Calculated properties

r²SCAN gives MgNiO2 in R-3m a calculated max. energy gap near EF of 2.589 eV and a calculated HOMO-LUMO energy gap ΔEHL of 2.589 eV.